Formula  Symmetry  Theory  Result
Ba2Eu3Cu2Mn2O12  I4/mmm  r2SCAN+U  plasma frequency 1.41 eV; Fermi-surface rms average of vF 1.42 ×10⁵ m/s; bulk resistivity × electron mean free path 77.0 ×10⁻¹⁶ Ω m²; minimum plasma energy ħω_p 0.11 eV; maximum plasma energy ħω_p 1.72 eV; figure of merit ρλ along the optimal transport axis 51.7 ×10⁻¹⁶ Ω m²
PdAgCs2F6  Fm-3m  DFT (r2SCAN)  plasma frequency 1.78 eV; Fermi-surface rms average of vF 3.79 ×10⁵ m/s; bulk resistivity × electron mean free path 61.1 ×10⁻¹⁶ Ω m²; spin polarization of the current 100 %
Ag2PtBa2  C2/m  DFT (r2SCAN)  plasma frequency 2.79 eV; Fermi-surface rms average of vF 4.57 ×10⁵ m/s; bulk resistivity × electron mean free path 30.6 ×10⁻¹⁶ Ω m²; minimum plasma energy ħω_p 2.44 eV; maximum plasma energy ħω_p 3.30 eV; figure of merit ρλ along the optimal transport axis 22.0 ×10⁻¹⁶ Ω m²
In2Cu9Zr  R-3m  DFT (r2SCAN)  plasma frequency 4.04 eV; Fermi-surface rms average of vF 4.16 ×10⁵ m/s; bulk resistivity × electron mean free path 14.0 ×10⁻¹⁶ Ω m²; minimum plasma energy ħω_p 3.67 eV; maximum plasma energy ħω_p 4.21 eV; figure of merit ρλ along the optimal transport axis 13.1 ×10⁻¹⁶ Ω m²
AlGa2PtSc3Ge2  Amm2  DFT (r2SCAN)  plasma frequency 3.13 eV; Fermi-surface rms average of vF 3.80 ×10⁵ m/s; bulk resistivity × electron mean free path 20.8 ×10⁻¹⁶ Ω m²; minimum plasma energy ħω_p 2.81 eV; maximum plasma energy ħω_p 3.36 eV; figure of merit ρλ along the optimal transport axis 18.2 ×10⁻¹⁶ Ω m²
PtZr4N2  Cmcm  DFT (r2SCAN)  plasma frequency 3.58 eV; Fermi-surface rms average of vF 4.02 ×10⁵ m/s; bulk resistivity × electron mean free path 16.0 ×10⁻¹⁶ Ω m²; minimum plasma energy ħω_p 2.50 eV; maximum plasma energy ħω_p 4.50 eV; figure of merit ρλ along the optimal transport axis 10.5 ×10⁻¹⁶ Ω m²
Ir6WNb  P4/mmm  DFT (r2SCAN)  plasma frequency 5.59 eV; Fermi-surface rms average of vF 6.73 ×10⁵ m/s; bulk resistivity × electron mean free path 11.2 ×10⁻¹⁶ Ω m²
WTa4GeB2  I4/mcm  DFT (r2SCAN)  plasma frequency 3.39 eV; Fermi-surface rms average of vF 5.19 ×10⁵ m/s; bulk resistivity × electron mean free path 24.3 ×10⁻¹⁶ Ω m²; minimum plasma energy ħω_p 3.34 eV; maximum plasma energy ħω_p 3.49 eV; figure of merit ρλ along the optimal transport axis 23.6 ×10⁻¹⁶ Ω m²
Y4NiAl3  P4/mmm  DFT (r2SCAN)  plasma frequency 2.58 eV; Fermi-surface rms average of vF 4.05 ×10⁵ m/s; bulk resistivity × electron mean free path 33.1 ×10⁻¹⁶ Ω m²; minimum plasma energy ħω_p 2.11 eV; maximum plasma energy ħω_p 2.78 eV; figure of merit ρλ along the optimal transport axis 29.0 ×10⁻¹⁶ Ω m²
Al2Mn3Si3  P-1  DFT (r2SCAN)  plasma frequency 1.36 eV; Fermi-surface rms average of vF 1.72 ×10⁵ m/s; bulk resistivity × electron mean free path 49.5 ×10⁻¹⁶ Ω m²; minimum plasma energy ħω_p 0.98 eV; maximum plasma energy ħω_p 1.66 eV; figure of merit ρλ along the optimal transport axis 35.5 ×10⁻¹⁶ Ω m²
In2YSr  P4/mmm  DFT (r2SCAN)  plasma frequency 4.28 eV; Fermi-surface rms average of vF 6.18 ×10⁵ m/s; bulk resistivity × electron mean free path 18.1 ×10⁻¹⁶ Ω m²; minimum plasma energy ħω_p 3.91 eV; maximum plasma energy ħω_p 4.46 eV; figure of merit ρλ along the optimal transport axis 17.2 ×10⁻¹⁶ Ω m²
EuRbS2  R-3m  r2SCAN+rVV10  plasma frequency 1.22 eV; Fermi-surface rms average of vF 1.44 ×10⁵ m/s; bulk resistivity × electron mean free path 60.9 ×10⁻¹⁶ Ω m²; minimum plasma energy ħω_p 0.33 eV; maximum plasma energy ħω_p 1.47 eV; figure of merit ρλ along the optimal transport axis 43.1 ×10⁻¹⁶ Ω m²
Rh2TbB2C  I4/mmm  DFT (r2SCAN)  plasma frequency 4.65 eV; Fermi-surface rms average of vF 5.41 ×10⁵ m/s; bulk resistivity × electron mean free path 13.6 ×10⁻¹⁶ Ω m²; minimum plasma energy ħω_p 4.34 eV; maximum plasma energy ħω_p 4.80 eV; figure of merit ρλ along the optimal transport axis 12.9 ×10⁻¹⁶ Ω m²
Sn3NbLa  P6_3/mmc  DFT (r2SCAN)  plasma frequency 2.56 eV; Fermi-surface rms average of vF 4.62 ×10⁵ m/s; bulk resistivity × electron mean free path 38.0 ×10⁻¹⁶ Ω m²; minimum plasma energy ħω_p 2.35 eV; maximum plasma energy ħω_p 2.92 eV; figure of merit ρλ along the optimal transport axis 30.0 ×10⁻¹⁶ Ω m²
Ca2La3YTe6  C2/m  r2SCAN+rVV10  plasma frequency 3.48 eV; Fermi-surface rms average of vF 5.54 ×10⁵ m/s; bulk resistivity × electron mean free path 23.6 ×10⁻¹⁶ Ω m²; minimum plasma energy ħω_p 3.14 eV; maximum plasma energy ħω_p 3.68 eV; figure of merit ρλ along the optimal transport axis 21.7 ×10⁻¹⁶ Ω m²
RhRuYSi2  I-4m2  DFT (r2SCAN)  plasma frequency 4.97 eV; Fermi-surface rms average of vF 6.99 ×10⁵ m/s; bulk resistivity × electron mean free path 14.1 ×10⁻¹⁶ Ω m²; minimum plasma energy ħω_p 4.30 eV; maximum plasma energy ħω_p 6.09 eV; figure of merit ρλ along the optimal transport axis 9.60 ×10⁻¹⁶ Ω m²